crystal	symmetry	theory	remark	mean electron effective mass [electron masses]
monoclinic Ca1 In2 Mg2 N4	Cm, monoclinic	r²SCAN	-	0.17
Pb6SSe3Te2	Pmm2	HSE	doubtful	0.16
tetragonal Ag1 As1 O4 Zn1	I-4, tetragonal	TASK	-	0.40
tetragonal Cd2 Cl2 F4 In1 Tl1	I4mm, tetragonal	mTASK	-	0.55
Tl2H2IBr3	Fmm2	r²SCAN	-	0.32
cubic Al2 Ru1 Zr1	F-43m, cubic	MGGAC	doubtful	0.35
tetragonal Cd1 K1 P1	P4/nmm, tetragonal	TM	-	0.13
monoclinic K2 Se4 Sn1 Th1	P2/m, monoclinic	WC	-	0.86
monoclinic Cl4 Cs1 K2 Tl1	P2/m, monoclinic	DFT-LDA	-	0.63
Fr2Na3I5	C2/m	HLE17	-	0.36
rhombohedral Bi1 Ga1 S6 Sb2	R3m, rhombohedral	optB88-vdW	-	0.32
trigonal Ir1 Rb1 Se2	P-3m1, trigonal	GGA-PBEsol	-	0.35
trigonal Ca1 Li2 P2 Sr1	P-3m1, trigonal	r²SCAN	-	0.49
rhombohedral As1 In7 P6	R3m, rhombohedral	MGGAC	-	0.11
tetragonal Al4 As2 In1 Sb3	I-4m2, tetragonal	r²SCAN	-	0.17
monoclinic Sb3 Sc1 Se4 Te2	Pm, monoclinic	vdW-DF3-opt1	doubtful	0.63